compound	symmetry	case	method	remark	result
bare Rh(111)	-	Cl atom (in C2H6ClSi; bonded to Si, and to Rh of the surface) of reacted SiMe2Cl2 (split into C2H6ClSi (on Rh) and Cl (on Rh)), coverage 1.01 per nm²	r2SCAN+rVV10	other products may be lower	bond length d(Cl-Si) 2.22 Å; Cl(adsorbate)-Rh(surface) bond distance 2.43 Å; height above the topmost non-hydrogen atom of the adsorbate-free surface 2.5 Å
SiCl$_{2}$I(ads) on Si-terminated MoSi$_{2}$(112), tetragonal phase	-	-	rev-vdW-DF2	this method missed its lab check; some starts fell apart, so it may be short-lived	formation energy with HCl(g), SiH$_{4}$(g), HI(g) and H$_{2}$(g) as reference species -3.52 eV
bare Mo(110) slab	-	reaction MoO2Cl2 → MoOCl2* + O* at a full inhibitor layer of hexafluoroacetylacetone (enol) (bound by Hhfac → C5HO2F6* + ½ H2; 2.6 per nm²), 1.54 nm² cell	r2SCAN+rVV10	other bonds change too; the inhibitors move aside, over an unknown barrier	smaller reactive Mo-O separation at the transition state 2.52 Å; reacting Mo-O distance at the transition state (longer of two) 2.69 Å; r‡(Mo–Mo) of the reacting pair 2.58 Å
the gas-phase dissociative electron attachment e⁻ + GaMe2(OSiMe3) → GaMe(OSiMe3) + CH3⁻	-	-	B2GP-PLYP-D3(BJ)//ωB97X-D3(BJ)	not checked against measurements	E$_{th}$ (thermochemical, 0 K) 3.18 eV
amorphous InGaZnO$_{4}$ generated with a cooling rate of 3 K/ps	-	O atom (bonded to 1 In, 1 Ga and 2 Zn at 1.93 to 2.20 Å), defect-free, quenched sample 2	r²SCAN	such values missed their lab check; a learned potential made the glass	NQCC C_Q for ¹⁷O 2.04 MHz; asymmetry parameter of the nuclear quadrupole interaction 0.63
gas-phase electron-impact dissociative ionization e + RhCl(CO) → RhCl⁺ + CO + 2e	-	-	CCSD(T)//ωB97X-D3(BJ)	not checked against measurements; a ground state's spin is unsure	E$_{th}$ (thermochemical, 0 K) 10.90 eV
alpha-quartz silicon dioxide	P3$_{2}$21	arsenic–magnesium complex (AsSi–MgSi), charge 0, spin 1/2, about C1 symmetry, nucleus: As with 4 O at 1.62 to 1.70 Å, part of the defect, 4.19 Å from the atom with the most spin	PBEsol on HSE06 geometries	HSE06, which gave the structure, may spread the hole too far; the isotropic part lacks core polarization; in a test radical the isotropic part was over 25% off the all-electron value	isotropic hyperfine coupling to arsenic-75 -2.39 MHz; ⁷⁵As anisotropic hyperfine constant b (A∥ = a + 2b) 0.11 MHz
gas-phase reaction GaMe2(OEt) → GaMe2(OH) + C2H4	-	-	transition-state theory on r2SCAN-D4//PBE0-D3(BJ)	not checked against measurements	lg(k∞/s⁻¹) at T = 200 °C -13.8; lg(k∞/s⁻¹) at T = 300 °C -8.9; lg(k∞/s⁻¹) at T = 400 °C -5.5
ring-C6 adsorbed on Si-terminated Mo3Si(110)	-	ring-C6: a ring of bare carbon atoms	rev-vdW-DF2	-	net adsorbate charge (Bader partitioning of the electron density) -3.24 e; work function change upon adsorption at one adsorbate per 1.35 nm² 0.16 eV; highest harmonic vibrational frequency of the adsorbate 1234 1/cm
gas-phase EI fragmentation SeCl$_{3}$ + e⁻ → [SeCl$_{2}$]⁺ + Cl + 2e⁻	-	-	B2GP-PLYP-D3(BJ)//ωB97X-D3(BJ)	not checked against measurements	E$_{th}$ (thermochemical, 0 K) 10.26 eV
the Nb vacancy on Al-terminated D022 Al3Nb(110)	-	ideal cut, lowest-energy termination	RPBE	not checked against measurements	E$_{f}$^eff at 300 °C (relative to stoichiometric bulk) 2.14 eV
SiH3(NMe2) adsorbed on aminated monoclinic HfO2(001), with 3.8 bridging NH2 and 3.8 bridging OH per nm²	-	coverage 0.95 per nm², intact	r2SCAN+rVV10	the surface is metastable, as it has a lower form	shortest adsorbate–surface H–Hf distance 2.27 Å; largest change in Si–H bond distance upon adsorption 0.020 Å